Calculated properties

O₂Si≡Si• centre near the SiO2/Si(001) interface, model 2, 0.9 Å into the amorphous SiO2 from interface 1, total charge 0, reaction: Si• + HCl → Si-Cl + H by DFT-HSE06 (remark: one path at one site in one model; not checked against measurements) → energy of reaction (final minus initial state) 0.23 eV
a Si dangling bond (backed by two C and one N) near the interface of nitrided SiO2 on 4H-SiC(11-20), 0.6 Å into the 4H-SiC from interface 1, total charge 0, reaction: Si-F + H2O → Si-OH + HF by DFT-HSE06 (remark: one path at one site in one model; an end point may not be fully relaxed; the path dips below its start; the reactants have a lower arrangement; not checked against measurements) → energy of reaction (final minus initial state) 0.76 eV
•N≡Ga3 center near the SiO$_2$ interface with polar GaN surfaces, 0.9 Å into the GaN from interface 2, the N face, (000-1), of GaN against SiO2, total charge 0, reaction: N• + H2 → N-H + H by DFT-HSE06 (remark: one path at one site in one model; not checked against measurements) → energy of reaction (final minus initial state) -0.46 eV
regular Si-Si bond near the Si4O5N2/Si(001) interface, 0.1 Å into the amorphous Si4O5N2 from interface 2, total charge +1, reaction: Si-H-Si → Si-Si + H on a nearby anion by DFT-r2SCAN (remark: one path at one site in one model; an end point may not be fully relaxed; the path dips below its start; the products have a lower arrangement; not checked against measurements) → energy of reaction (final minus initial state) 0.13 eV